Calculated properties

At the DFT-r2SCAN level, ZrMn2GaGe (I4mm) shows a magnetization allowing for noncollinear spins of 0.54 T and a stabilisation of the most favourable collinear or non-collinear magnetic structure with respect to FM of 75 meV per magnetic atom.